1. Mo(110) with one threefold-site O atom per two top-layer Mo atoms (2×1 periodicity), Cl atom (bonded to 3 Mo of the surface) of reacted SiCl4 (split into Cl3Si (on O) and Cl (on Mo)), at a coverage of 0.89/nm²: r2SCAN+rVV10 (remark: other products may be lower) shortest bond length Cl-Mo (to the surface) 2.48 Å, longest bond length Cl-Mo (to the surface) 2.63 Å, height above the adsorbate-free surface's top heavy atom 0.8 Å